Simulation summary

We ran r²SCAN on a random substitutional alloy of TiC0.233N0.767 (space group Fm-3m, #225) and found that its formation energy from the elements is -1.74 eV per atom.
We ran r²SCAN on the perovskite LaO3Pd (100) surface (terminated by 2 O, with La beneath) and found that its directionally averaged tensile surface stress is 1.6 N/m.
We ran r2SCAN with HSE06 band edges on substitutional Mg on the Al site (MgAl) in ordered In0.5Al0.5N (space group I-42d, #122) and found that its unpaired-electron count n_unp at a net charge of +2 is 1, its unpaired-electron count n_unp at a net charge of +1 is 0.00, its unpaired-electron count n_unp at a net charge of 0 is 1 and its unpaired-electron count n_unp at a net charge of -1 is 0.00.
We ran HSE06 on a vacancy–N defect pair (VZn–NO) in zinc oxide ZnO (remark: N_O–v_Zn(+3) can rearrange into a lower defect; N_O–v_Zn can rearrange into a lower defect) and found that its metastable transition level ε(+3/+2) measured from the VBM is 1.33 eV and its metastable transition level ε(+3/+2) measured down from the CBM is 1.20 eV.
When substitutional F on the S site (FS) in barium tin sulfide BaSnS3 (space group Pnma, #62) (4c (0.21, 0.25, 0.79)) is calculated with r2SCAN+rVV10 with HSE06 band edges, the unpaired-electron count n_unp at a net charge of +1 is 0.00, the unpaired-electron count n_unp at a net charge of 0 is 1 and the unpaired-electron count n_unp at a net charge of -1 is 0.00.
When the (001) surface of Sr2Bi2Ti2OF2 (space group I4/mmm) (ending in Bi over Ti2O and, on the other side, ending in Sr over 2 F) is calculated with r²SCAN, the average surface formation energy is 1.05 J/m2 and the average isotropic surface stress (positive = tensile) is 1.2 N/m.
When the (310) surface of InGa2N3 (space group Cmc21) (ending in InGa2N2 over N) is calculated with r²SCAN, the surface relaxation Δz of the outer Ga atoms (relative to the slab center, outward positive) is -0.32 Å, the surface relaxation Δz of the outer In atoms (relative to the slab center, outward positive) is -0.12 Å and the surface relaxation Δz of the outer N atoms (relative to the slab center, outward positive) is -0.01 Å.
When substitutional Si on the N site (SiN) in Hf2N2S (space group Immm, #71) is calculated with r2SCAN with HSE06 band edges (remark: further charges may be stable), the zero-phonon transition energy for electron capture by the q = 0 defect is 1.62 eV, the lattice reorganization energy λ (e⁻ capture, initial q = 0) is 0.51 eV, the average phonon energy ⟨ħω⟩ for electron trapping at a defect of charge 0 is 45 meV, the HR factor S, lower limit (e⁻ capture, charge state 0) is 11.2, the classical barrier height E_b for radiationless electron capture at defect charge 0 is 0.61 eV and the emission peak energy for radiative electron capture in charge state 0 is 1.11 eV.